{"compound": "monoclinic SnSi3C2Ge2", "space_group": "No. 8", "method": "GFN1-xTB (tight binding)", "density of electronic states g(E) within roughly 0.2 eV on either side of the Fermi level [states/eV per atom]": 0.270}
{"compound": "gamma′-PdFe3N", "method": "BLYP", "density of electronic states g(E) within roughly 0.2 eV on either side of the Fermi level [states/eV per atom]": 0.837, "spin polarisation of the electronic states near the Fermi level [%]": -73.66, "maximum atom-resolved spin moment [μB]": 2.515}
{"compound": "cubic PtSe", "space_group": "No. 225", "method": "LDA", "density of electronic states g(E) within roughly 0.2 eV on either side of the Fermi level [states/eV per atom]": 0.506, "mean Fermi speed [10⁵ m/s]": 10.85}
{"compound": "cubic CoRhMn2", "space_group": "No. 225", "method": "GGA-PBE", "density of electronic states g(E) within roughly 0.2 eV on either side of the Fermi level [states/eV per atom]": 0.697, "mean Fermi speed [10⁵ m/s]": 3.342, "spin polarisation of the electronic states near the Fermi level [%]": 79.44, "maximum atom-resolved spin moment [μB]": 3.073}
{"compound": "BaAl2", "space_group": "Fd-3m", "method": "revTPSS", "density of electronic states g(E) within roughly 0.2 eV on either side of the Fermi level [states/eV per atom]": 0.560}
{"compound": "orthorhombic CuPdCoFe", "space_group": "No. 47", "method": "BLYP", "density of electronic states g(E) within roughly 0.2 eV on either side of the Fermi level [states/eV per atom]": 0.825, "mean Fermi speed [10⁵ m/s]": 3.062, "spin polarisation of the electronic states near the Fermi level [%]": -62.30, "maximum atom-resolved spin moment [μB]": 2.863}
{"compound": "Fe2GaP", "space_group": "P21", "method": "GGA-PBE", "density of electronic states g(E) within roughly 0.2 eV on either side of the Fermi level [states/eV per atom]": 0.818, "spin polarisation of the electronic states near the Fermi level [%]": -62.65, "maximum atom-resolved spin moment [μB]": 1.021}
{"compound": "orthorhombic Si2CGe", "space_group": "No. 25", "method": "PBEsol+SOC", "density of electronic states g(E) within roughly 0.2 eV on either side of the Fermi level [states/eV per atom]": 0.137}
{"compound": "trigonal GaInNAs", "space_group": "No. 156", "method": "GGA-PBEsol", "density of electronic states g(E) within roughly 0.2 eV on either side of the Fermi level [states/eV per atom]": 0.108}
{"compound": "rhombohedral Al2Ta3C3Si2", "space_group": "No. 160", "system": "(10-10)-plane biaxial strain: +1.5%, cell clamped out of plane", "method": "LDA", "density of electronic states g(E) within roughly 0.2 eV on either side of the Fermi level [states/eV per atom]": 0.235}
{"compound": "rhombohedral Al2AgNi", "space_group": "No. 160", "method": "LDA", "remark": "doubtful", "density of electronic states g(E) within roughly 0.2 eV on either side of the Fermi level [states/eV per atom]": 0.447}
{"compound": "orthorhombic CuSbF4", "space_group": "No. 65", "system": "at 12 GPa", "method": "GGA-PBEsol", "remark": "doubtful", "density of electronic states g(E) within roughly 0.2 eV on either side of the Fermi level [states/eV per atom]": 0.437}